r2SCAN on r2SCAN+rVV10 geometries gives reacted BCl3 (split into BCl2 (on O) and Cl (on Si)) on F-terminated amorphous SiO2 (4.1 F nm⁻²) (surface coverage 0.69 nm⁻²) (remark: one small patch, and a learned potential made the glass; the surface is metastable, as it has a lower form; other products may be lower) an adsorbate-induced VL shift vs. the surface before adsorption of -0.06 eV.

r2SCAN with HSE06 band edges predicts that Ru_Sr in cubic O3SrTi (#221) has a ZPL position for hole capture by a center of charge +1 of 1.82 eV, a relaxation energy for hole capture in charge state +1 of 0.77 eV, an average phonon energy for hole capture in charge state +1 of 63 meV, a lower bound on the Huang–Rhys factor S for hole capture in charge state +1 of 12.2, a classical barrier ΔEb for non-radiative hole capture in the +1 charge state of 0.35 eV and a PL band width W(300 K) for hole capture by the +1 state of 0.57 eV.

r2SCAN on r2SCAN+rVV10 geometries gives a free-standing Hf0.5Zr0.5O2 slab (parent phase: tetragonal P42/nmc, orientation: (101), cation layers: 5) (indexed on a 3.6 × 3.6 × 5.2 Å cell, Hf and Zr in alternate planes, with 1 × (3 O replaced by 2 N) on each face per 45 Å² cell) (remark: not checked against measurements; it may have no barrier to the lower form; only metastable) a surface energy γ (mean of both faces, relative to the crystal and free NH3 and H2O at 0 K) of 3.09 J m-2, an energy with respect to the bulk monoclinic (P21/c) phase and isolated NH3 and H2O molecules at 0 K of 984.2 meV per cation, a reaction energy per 3 O replaced by 2 N in the bare film, consuming NH3 and releasing H2O (negative if favorable) of 5.110 eV and an absolute difference in E_vac between the top and bottom surfaces of 0.35 eV.

HISS gives holes self-trapped as a peroxide in the +2 charge state in amorphous indium zinc oxide (In:Zn atomic ratio 2:1) (within a few angstroms of one oxygen site at the valence band top, originally bonded to zinc at 1.88 and 1.90 Å and indium at 2.05 Å, Fermi level at the conduction band bottom, relative to the film without the defect) (remark: a learned potential made the glass; not checked against measurements, and a related check on crystals missed; one site in one model) an energy required to form the defect in charge state +2 of 3.05 eV.

HSE06 on r2SCAN geometries gives a-SiO2 (low density) containing one interstitial Zn atom (mean over the most stable site of each cell) (remark: not checked against measurements; the glass is a bond-switching model) a (2+/0) thermodynamic transition level above the valence band edge of 3.05 eV.

r2SCAN+rVV10 gives the band of the Si-Cl stretch of Cl bonded to Si (mixed with the motion of the slab's own bonds; the higher in wavenumber of 2 such; one mode per cell) on Si(100)-(2×1), with one Cl on each dimer atom (1.2 nm² cell) a mean length of the bonds involved in the stretch of 2.057 Å, a longitudinal interatomic force constant (Cartesian IFC) of the bond of 14.9 eV/Å² and a share of the assigned vibration in the band of 74 %.

r²SCAN predicts that an interstitial O2 molecule in amorphous In-Ga-Zn oxide (In:Ga:Zn = 4:2:3) (charge -2, as a peroxide ion, with O bonded to In at 2.21 Å, In at 2.21 Å, and O bonded to Zn at 2.13 Å, In at 2.27 Å) (remark: a learned potential made the glass) has a d(O–O) of 1.475 Å, a highest harmonic vibrational frequency of the defect atoms (host fixed) of 867 cm⁻¹ and an average net Bader charge on that O of -0.71 e.

RPBE//rev-vdW-DF2 gives CN on Al/Co-terminated CoAl(110) (remark: the same calculation in rev-vdW-DF2 missed its lab check) an energy of formation from CH4(g), NH3(g) and H2(g) of 2.22 eV.

transition-state theory on r2SCAN+rVV10 gives H2 adsorbed on a full inhibitor layer of butanal (bound by butanal → C4H7O* + ½ H2; 3.8 per nm²) on Ru(0001) (clean surface) (1.57 nm² supercell, gas pressure 10 Pa) (remark: this method missed its lab check on layers' densities and losses; includes a rearrangement of the surface; the adsorbed molecule has a nearly broken bond) a base-10 logarithm of the equilibrium fractional coverage of the intact adsorbate at 250 °C, without reactions of -7.3.

ωB97X-D3(BJ) predicts that gaseous ZnEtCl⁻ (doublet, anion of: chloro(ethyl)zinc) has a stockholder (Hirshfeld) charge on Zn of -0.04 e, a Hirshfeld charge of the ethyl ligand of -0.43 e, a stockholder (Hirshfeld) charge on Cl of -0.53 e, an integrated spin density on the Zn atom (Hirshfeld partitioning) of 0.76, an ethyl group Hirshfeld spin population of 0.18 and an integrated spin density on the Cl atom (Hirshfeld partitioning) of 0.07.

optB88-vdW//rev-vdW-DF2 predicts that Hf5Si3 (#193) (remark: not checked against measurements) has a Gibbs formation energy at 200 °C, harmonic phonons of -0.659 eV/atom, a Gibbs formation energy at 300 °C, harmonic phonons of -0.657 eV/atom and a Gibbs formation energy at 400 °C, harmonic phonons of -0.654 eV/atom.

RPBE//rev-vdW-DF2 gives the reaction Cu(acac)* → Cu(CH3C(O)CHC(CH2)O)* + H* on Cu(111) (acac: acetylacetonate) an Ea from the adsorbed reactant of 2.04 eV.

r2SCAN on r2SCAN+rVV10 geometries gives a surface Ir atom (bonded to H and 9 Ir; level with the adsorbate-free surface's top heavy atom) beside the adsorbed product of the step Me* → CH2* + H* (earlier: Me is adsorbed alone) on bare Ir(111) (coverage 0.98 per nm²) (remark: the product may have lower forms) a ground-state q_Bader(Ir) of -0.05 e and a Bader atomic charge q(Ir) in the core-hole final state, hole charge counted of -0.21 e.

transition-state theory on RPBE with r2SCAN+rVV10's prefactor gives a single Cu adatom on one layer of pseudomorphic Cu on W(110) (remark: not checked against measurements; the added element's arrangement is assumed) a hopping rate per path in the easiest direction at 25 °C of 9.2e+07 s⁻¹, a hopping rate per path in the easiest direction at 100 °C of 6.9e+08 s⁻¹, a hopping rate per path in the easiest direction at 250 °C of 6.9e+09 s⁻¹ and a hopping rate per path in the easiest direction at 400 °C of 2.5e+10 s⁻¹.

PBEsol ΔSCF on r2SCAN+rVV10 geometries predicts that an S atom (bonded to 2 C) of intact adsorbed thiophene on clean α-Al2O3(0001) surface (surface coverage 0.73 nm⁻²) (remark: not checked against measurements) has a core-level S 2p3/2 binding-energy shift (relative to S bonded to 2 C in gaseous thiophene) of 0.06 eV.

r²SCAN predicts that Au4KSn2 (#120) (crystal structure from r2SCAN) has a ρλ along the a axis at constant λ of 22.9 ×10⁻¹⁶ Ω m², a c-axis ρ₀λ figure of merit in the constant-mean-free-path approximation of 13.2 ×10⁻¹⁶ Ω m² and a constant-mean-free-path ρλ (harmonic mean over the three principal axes) of 18.4 ×10⁻¹⁶ Ω m².